Calculated properties

[HSE06 hybrid DFT] Sr2CoN2 (I4/mmm): computed band gap = 2.27 eV
[r²SCAN+rVV10] UTa2OS6Cl6 (P-1, triclinic): elastic constant (C44) = 12.5 GPa, elastic constant (C55) = 13.6 GPa, elastic constant (C66) = 8.9 GPa, elastic constant (C14) = -1.5 GPa, elastic constant (C15) = 0.9 GPa, elastic constant (C16) = -0.3 GPa
[r²SCAN shifted to the HSE06 gap] Ca3Ga2As4 (Pnnm, orthorhombic): refractive index at long wavelengths = 3.19, electronic permittivity = 10.2, refractive index at 589 nm = 3.61, birefringence at long wavelengths = 0.135, birefringence at 589 nm = 0.318, onset of direct absorption at 1 per μm = 0.96 eV
[r2SCAN meta-GGA] NiPtSb4 (P2/m, monoclinic): unscreened plasma energy of free electrons = 3.92 eV, least unscreened plasma energy over polarisations = 3.36 eV, lowest plasmon = 17.02 eV, sunlight absorbed by an opaque piece = 43 %, daylight through a 10 nm film = 13 %, width of hyperbolic range = 0.00 eV
[r2SCAN meta-GGA] AgIn4F12 (I4/mmm): mean Bader basin volume (Ag) = 19.1 Å³, mean Bader basin volume (In) = 12.0 Å³, mean Bader basin volume (F) = 16.1 Å³
[r²SCAN+rVV10] K2Ce2MnSe6 (C2/m, monoclinic): magnetisation = 0.17 T
[r²SCAN+rVV10] C13H7Cl3O2 (P-1, triclinic): distance to the next valence band = 0.08 eV
[r²SCAN+rVV10] Ba3Zn2Bi4 (C2/m, monoclinic): interband ε2 (0.5 eV) = 2.7, interband ε2 (0.75 eV) = 3.9, interband ε2 (1 eV) = 3.8, interband ε2 (1.25 eV) = 3.9, interband ε2 (1.5 eV) = 5.7, interband ε2 (2 eV) = 16
[r²SCAN+rVV10] RbK2Au3As2 (R-3m, rhombohedral): mean Bader basin volume (Rb) = 29.3 Å³, mean Bader basin volume (K) = 20.8 Å³, mean Bader basin volume (Au) = 27.1 Å³, mean Bader basin volume (As) = 33.0 Å³
[r2SCAN meta-GGA] Nb12Rh3Ir (Pmmm), 193Ir Mössbauer spectrum: isomer shift against Ir metal (Ir) = 1.70 mm/s
[r2SCAN meta-GGA] PdAg8Au3 (P2/m): bulk modulus = 121 GPa
[r²SCAN+U] CeNp3O8 (Cmmm, orthorhombic): electrons per atom (filled shells, Np 5f) = 3.7, band centre from the valence band top (filled shells, Np 5f) = -0.99 eV, electrons per atom (filled shells, O 2p) = 4.7, band centre from the valence band top (filled shells, O 2p) = -3.23 eV
[r²SCAN+rVV10] CsNa2As (Pmmn, orthorhombic): nearest neighbours (Na–As) = 2.97 Å, nearest neighbours (Cs–Na) = 3.80 Å
[r2SCAN meta-GGA] LaAc4N5 (I4, tetragonal): field gradient Vzz (La) = 11.2 ×10²¹ V/m², field gradient's asymmetry (La) = 0.00, quadrupole coupling size (La) = 55.7 MHz, highest NQR line (La) = 11.9 MHz, field gradient Vzz (Ac) = 16.3 ×10²¹ V/m², field gradient's asymmetry (Ac) = 0.30
[HSE06 hybrid DFT] Ba3Ho4O9 (R32, rhombohedral) (remark: 4f levels left out): computed least direct gap = 4.74 eV
[r²SCAN+rVV10 shifted to the HSE06 gap] RbPbI3 (Pnma): onset of direct absorption at 1 per μm = 3.23 eV, computed onset above band gap = 0.10 eV, onset of direct absorption at 10 per μm = 3.85 eV, direct absorption at 589 nm = 0.00 per μm, efficiency of an ideal solar cell 0.5 μm thick by direct absorption = 2.5 %
[HSE06 hybrid DFT] K3TaTe3S (R3m, rhombohedral): computed band gap = 1.98 eV
[r²SCAN + spin-orbit coupling] YGaS3 (Ama2, orthorhombic): valence spin splitting = 0.00 meV, conduction spin splitting = 0.00 meV
[r²SCAN+U] K2NiRh2O6 (C2/m, monoclinic): quadrupole coupling size (Ni) = 8.25 MHz, highest NQR line (Ni) = 4.13 MHz, field gradient Vzz (Rh) = -12.9 ×10²¹ V/m², field gradient's asymmetry (Rh) = 0.20
[r²SCAN+U] Cs4UGe8O20 (P21/c, monoclinic): net moment = 0.06 μB per atom
[HSE06 hybrid DFT] Ni2Si(P2O7)2 (C2/c, monoclinic): computed least direct gap = 5.75 eV
[r²SCAN+rVV10] C20H28CuNa2O26 (C2/m): nearest neighbours (H–O) = 0.97 Å, nearest neighbours (H–C) = 1.08 Å, nearest neighbours (C–O) = 1.22 Å, nearest neighbours (C–C) = 1.39 Å, nearest neighbours (Cu–O) = 1.97 Å, nearest neighbours (Na–O) = 2.27 Å
[r2SCAN meta-GGA] MnRh6Ga5 (Cmmm, orthorhombic): electrons per atom (filled shells, Mn 3d) = 5.5, band centre from the Fermi level (filled shells, Mn 3d) = -3.14 eV, electrons per atom (filled shells, Rh 4d) = 8.4, band centre from the Fermi level (filled shells, Rh 4d) = -3.09 eV, electrons per atom (filled shells, Ga 4s) = 1.0, band centre from the Fermi level (filled shells, Ga 4s) = -8.08 eV
[r2SCAN meta-GGA] FeCo2Ni (I-4m2, tetragonal): interband ε2 (0.5 eV) = 42, interband ε2 (0.75 eV) = 28, interband ε2 (1 eV) = 25, interband ε2 (1.25 eV) = 24, interband ε2 (1.5 eV) = 25, interband ε2 (2 eV) = 25